Computed values

Calculations on cubic AgCu4In (F-43m) with GGA-PBEsol yield an electronic density of states near the Fermi level (within about 0.4 eV) of 0.348 states/eV per atom.
Calculations on anti-ThCr2Si2-type BiLa2O2 with vdW-DF-cx yield an electronic density of states near the Fermi level (within about 0.4 eV) of 0.166 states/eV per atom.
With OFR2, we obtain for TaRuCoZn (F-43m) an electronic density of states near the Fermi level (within about 0.4 eV) of 0.268 states/eV per atom.
Calculations on monoclinic In2Pd2RhSnY3 (Cm) with HSE06 hybrid DFT yield an electronic density of states near the Fermi level (within about 0.4 eV) of 0.518 states/eV per atom.
With r2SCAN meta-GGA, we obtain for a neutral Ga-on-Sc antisite (next to 4 Cu, 1 Ga, 3 Ru and 6 Sc) in rhombohedral Cu2GaRuSc4 (R-3m) (32-atom host supercell) an electronic density of states near the Fermi level (within about 0.4 eV) of 0.558 states/eV per atom.
Calculations on Cd-site Lu in rocksalt cadmium oxide (25% Lu-doped) with GGA-PBEsol yield an electronic density of states near the Fermi level (within about 0.4 eV) of 0.109 states/eV per atom.
With rev-vdW-DF2, we obtain for trigonal Se5TeTi3 (P31m) an electronic density of states near the Fermi level (within about 0.4 eV) of 0.430 states/eV per atom.
With r2SCAN meta-GGA, we obtain for orthorhombic LaLuNi2Sn (Cmmm) an electronic density of states near the Fermi level (within about 0.4 eV) of 0.617 states/eV per atom and a ΔE_mix vs. P4/mbm La2Ni2Sn and P4/mbm Lu2Ni2Sn of 34.27 meV atom⁻¹.
Calculations on a neutral missing Hf atom (site 1 of 2) in tetragonal ordered Hf0.75Ti0.25Ir3 (P4/mmm) (32-atom host supercell) with r2SCAN meta-GGA yield an electronic density of states near the Fermi level (within about 0.4 eV) of 0.768 states/eV per atom.
Calculations on a neutral missing Ga atom (4-fold site) in tetragonal ordered Sc2Ga2.5Al0.5 (P4/m) (30-atom host supercell) with v2-sregTM yield an electronic density of states near the Fermi level (within about 0.4 eV) of 0.508 states/eV per atom.
Calculations on Ti-site Al in δ′-dititanium nitride (5% Al-doped) with DFT-LDA yield an electronic density of states near the Fermi level (within about 0.4 eV) of 0.497 states/eV per atom.
Calculations on Si-site P (site 7 of 10) in triclinic Si5Sn2 (P1) (on 1 of 20 sublattice sites) with MGGAC yield an electronic density of states near the Fermi level (within about 0.4 eV) of 0.160 states/eV per atom.
With optB88-vdW, we obtain for Ta-site W in monoclinic C5Ta2Zr3 (C2/m) (on 1 of 6 sublattice sites) an electronic density of states near the Fermi level (within about 0.4 eV) of 0.281 states/eV per atom.
With WC, we obtain for B-site P in CrB-type tungsten monoboride (25% P-doped) an electronic density of states near the Fermi level (within about 0.4 eV) of 0.424 states/eV per atom.
With GGA-PBEsol, we obtain for a neutral Cu-on-Si antisite (3-fold site) in CaLa2Cu4Si4 (Immm) (33-atom cell) an electronic density of states near the Fermi level (within about 0.4 eV) of 0.483 states/eV per atom.
Calculations on a neutral Mo-on-Ti antisite (next to 11 Mo and 3 Ti) in orthorhombic Mo13Ti3 (Amm2) (32-atom host supercell) with r2SCAN meta-GGA yield an electronic density of states near the Fermi level (within about 0.4 eV) of 0.569 states/eV per atom.